Calculated properties

[PBEsol+DMFT] VW3Se6Te2 in P-6m2: maximum PM-phase persistent d-shell moment = 0.802 μ_B, largest instantaneous d-electron local moment = 2.030 μ_B, mass enhancement m*/m = 1.571